Simulation summary

formula  space group  observed  method  result
SrRuO3 (SRO)  No. 20  -  DFT-r2SCAN  average Bader volume per Sr atom 16.1 Å^3; average Bader volume per Ru atom 10.4 Å^3; average Bader volume per O atom 12.3 Å^3
Y2CrTiO6  No. 14  -  r²SCAN+U  bulk modulus B_0 200 GPa
ordered Ba0.25Sr0.75MoO3  No. 129  -  r²SCAN+U  theoretical band-gap energy 0.6 eV
MnNiGa2  No. 123  -  DFT-r2SCAN  μ_0M_s 0.69 T; spin polarization of the density of states at the Fermi level 8 %
BiSb (bismuth antimonide)  No. 44  -  r²SCAN+rVV10  Im ε_inter at ħω = 3 eV 9.1; Im ε_inter at ħω = 5 eV 3.3
Y2SbSe  No. 59  -  r²SCAN+rVV10  bare conduction-electron plasma energy E_p 4.31 eV; minimum unscreened ħω_p over polarizations 3.80 eV; lowest plasmon energy 15.54 eV; α_s (opaque sample) 57 %; visible light transmission (VLT) through a 10 nm film 55 %; hyperbolic window width 0.00 eV
AgPd2(PO4)2  No. 70  -  DFT-r2SCAN  occupation n_4d per Ag atom 9.6; silver 4d band centre (filled states only, Fermi level at zero) -2.20 eV; occupation n_4d per Pd atom 8.4; palladium 4d band centre (filled states only, Fermi level at zero) -2.15 eV; occupation n_3p per P atom 1.1; phosphorus 3p band centre (filled states only, Fermi level at zero) -6.41 eV
TlSmTe2  No. 166  density = 7.08 g/cm³ (α-NaFeO2 type, X-ray density)  r²SCAN+rVV10  shear modulus of elasticity 21.3 GPa; tensile modulus 53.0 GPa; Poisson's ratio 0.25; crystallographic density D_x 7.22 g/cm³; bulk modulus 35.0 GPa; A^U 1.6